Computed values

ScGa₄Al₃N₈ in Pm, monoclinic, neutral vacant Ga site (site 1 of 4), 32-atom host supercell by GGA-PBEsol (remark: doubtful: the cell, or its vacuum, may be too small for this result) → total spin magnetic moment of the cell 0.998 Bohr magnetons, maximum local spin moment 0.453 Bohr magnetons
Ag2FeNi3O8 in R-3m by MACE-MPA-0 (machine-learned potential) → average volume per atom 11.5 A^3/atom
4H-PbI2 in P63mc, Bi substituting for Pb, 1 in 8 by PBE+D3 (remark: doubtful: it includes the strain energy of another functional's geometry) → substitution energy 1.95 eV
dipotassium peroxide in P6̄2m, hexagonal, substitutional N on the O site (site 1 of 2), 1 of 18 replaced by revPBE (remark: doubtful: it includes the strain energy of another functional's geometry) → substitution energy 2.93 eV
LiFeN in P63mc, (11-20) surface, 7.3 Å film by GGA-PBEsol (remark: doubtful) → surface energy σ 1.82 J m⁻²
PtNiGe₂ in P2₁/m, monoclinic, (0 1 0) facet, 5.4 Å thick film by PET-MAD-S 1.6 (machine-learned potential) → surface energy σ 1.41 J m⁻²
CsBiF6 in R-3 by r²SCAN (remark: doubtful) → reciprocal of the direction-averaged inverse hole effective mass 8.450 mₑ
β-germanium(IV) nitride, (0001) facet, 4.7 Å thick film by WC (remark: doubtful: it includes the strain energy of another functional's geometry) → surface energy σ 2.21 J m⁻²
rutile-type zirconium oxide in P4₂/mnm, tetragonal, (0 0 1) facet, 6.5 Å thick film by GGA-PBEsol → EA 2.55 eV [measured: ZrO2 (phase not stated): electron affinity = 2.5 eV]
Pb₆SSe₃Te₂ in P3m1, trigonal by r²SCAN → calculated widest band gap in the vicinity of the Fermi level 0.718 eV, calculated occupied-unoccupied gap 0.718 eV
ordered Ge₀.₂₅Si₀.₇₅O₂ in C2, monoclinic by PBE0@PBE → calculated widest band gap in the vicinity of the Fermi level 7.513 eV, calculated occupied-unoccupied gap 7.513 eV
Mg₂CdZnS₂O₂ in Pm, monoclinic by MACE-MPA-0 (machine-learned potential) → transverse sound velocity vt of the polycrystalline aggregate 2.674 km/s, elastic Debye temperature θD 342.4 K